According to HSE06+D3, a 2D sheet of monoclinic Bi5SbSe2Te7 (Cm, no. 8) (2L) has a mean nearest-neighbour (NN) spacing of 3.025 Å, a distance between the outermost atomic planes of 17.68 Å and a mean spacing of neighbouring layers of 10.36 Å.